DFT results

formula, symmetry, theory, result
Ti2AlC MAX phase, P63/mmc, r²SCAN, ΔEf -0.79 eV atom⁻¹
HfZrWC₃, "P6₃mc, hexagonal", r²SCAN, volume per atom 11.8 Å³/atom